- hexagonal SnTi<sub>2</sub>ZrRa<sub>4</sub>O<sub>12</sub> in P6<sub>3</sub>mc, hexagonal: G₀W₀@r2SCAN, with spin-orbit coupling where it matters, averaged at 300 K, over all directions direction-averaged hole mass from G0W0 3.90 m₀
- Ga4Al2Sb5As in P3m1, start: r²SCAN, carriers: holes: G₀W₀@r2SCAN, with spin-orbit coupling where it matters, averaged at 300 K, over all directions direction-averaged hole mass from G0W0 0.22 m₀